First-principles data

Hf₄AsTe₅ (space group C2/m, no. 12) was studied in r²SCAN+rVV10, where its n(Hf 5d) per atom summed over filled states equals 3.0, its centroid of the occupied Hf 5d PDOS (E_F = 0) equals -3.22 eV, its n(As 4s) per atom summed over filled states equals 1.4, its centroid of the occupied As 4s PDOS (E_F = 0) equals -12.53 eV, its n(As 4p) per atom summed over filled states equals 3.8 and its centroid of the occupied As 4p PDOS (E_F = 0) equals -4.65 eV.
Cu₂MgV₂O₈ (space group C2/m, no. 12) was studied in r²SCAN+U, where its E above hull equals 21 meV atom⁻¹ and its ρ_calc equals 4.35 g/cc.
Cm₃P₂S (space group Immm, no. 71) was studied in r²SCAN, where its centroid of the occupied S 3p PDOS (E_F = 0) equals -4.71 eV.
Hf₂NiC (space group Cmcm, no. 63) was studied in r²SCAN, where its mean atoms-in-molecules (AIM) charge on Hf equals 1.76 e, its mean atoms-in-molecules (AIM) charge on Ni equals -1.34 e and its mean atoms-in-molecules (AIM) charge on C equals -2.18 e.
Pd₄AuSb (space group C2/m, no. 12) was studied in r²SCAN, where its Pd-4d N(E_F) per eV per Pd atom equals 0.33, its Au-5d N(E_F) per eV per Au atom equals 0.13, its Sb-5s N(E_F) per eV per Sb atom equals 0.094 and its Sb-5p N(E_F) per eV per Sb atom equals 0.49.
Within r²SCAN+rVV10, RbV₃Sb₅ (space group P6/mmm, no. 191) is found to have an optical reflectivity R at 450 nm of 39 %, an optical reflectivity R at 550 nm of 39 %, an optical reflectivity R at 633 nm of 41 % and an optical reflectivity R at 650 nm of 42 %.
Chevrel-phase SrMo₆S₈ was studied in r²SCAN, where its magnetic moment equals 0.12 μ_B/atom.
Within r²SCAN, Ba2Cu5Ga4 (space group Fmmm) is found to have a ratio of absorption cross-section to particle volume for a small sphere suspended in water at wavelengths of 400 to 700 nm of 19 μm²/μm³ and a ratio of absorption cross-section to particle volume for a small sphere suspended in water at wavelengths of 700 to 1350 nm of 5.2 μm²/μm³.